At the r²SCAN level, substitutional sulfur on the nitrogen site (site 6 of 6) in HfTa₃N₆ [P2₁/m, No. 11] (1-in-24 replacement) shows a unit cell dimension a of 8.572 Å, a cell length b of 3.104 Å, a c of 8.856 Å, a mean dopant-site bond length (CN = 6) of 2.464 Å and an atomic volume change ΔΩ/Ω_0 of 2.681 %. At the r2SCAN+rVV10 level, the (100) surface of KAgF3 [Pnma] (6.2 Å film) shows a density of states within about 0.2 eV of the Fermi energy of 0.202 states/eV per atom. According to r²SCAN, CoNiSi₂ (010) [Pmc2₁, No. 26] (17.3-Å-thick slab) has an electron work function of 4.15 eV. According to GAM, ordered Ba₀.₅Ca₀.₅O₁₀ [I4/mmm, No. 139] has a density of states within about 0.4 eV of the Fermi energy of 0.859 states/eV per atom. According to SevenNet-l3i5 (machine-learned potential), Ga substituting for Ge (site 3 of 3) in La2Pt3AgGe4 [C222] (1 in 12) has a substitution energy E_sub of 0.03 eV. At the SevenNet-0 (machine-learned potential) level, Au₄Al₃ (110) [I4/mmm, No. 139] (12.2-Å-thick slab) shows a surface energy γ of 0.35 J m⁻². At the PBEsol+D3 level, a neutral zinc interstitial in CsCdZn₃As₃ [Pmm2, No. 25] (pure-element reservoirs, 32-atom supercell) (remark: doubtful: it includes the strain energy of another functional's geometry) shows an E_f of 1.41 eV. At the r²SCAN level, BaLa₃ (101̄0) [R3̄m, No. 166] (10.8-Å-thick slab) shows a density of states within about 0.2 eV of the Fermi energy of 1.680 states/eV per atom. At the r²SCAN level, a neutral Al vacancy (13-fold site) in CoAl3 [Cmcm] (24-atom cell, Co-rich) (remark: doubtful: a missing or small moment may come from starting with too little spin, or none) shows an E_f of 1.36 eV. At the rev-vdW-DF2 level, TiTa₂NbC₄ (100) [I4̄m2, No. 119] (8.8-Å-thick slab) shows a density of states within about 0.2 eV of the Fermi energy of 0.278 states/eV per atom. At the PBEsol level, AuIn (101̄0) [P6₃/mmc, No. 194] (14.9-Å-thick slab) shows a surface energy γ of 0.71 J m⁻². At the r²SCAN level, substitutional gold on the zinc site (site 2 of 5) in Ca₂Zn₇Ga [P4̄m2, No. 115] (14.3% Au-doped) (remark: doubtful: the k-mesh, or the interpolation on it, may be too coarse) shows a unit cell dimension a of 4.191 Å and a c of 10.74 Å.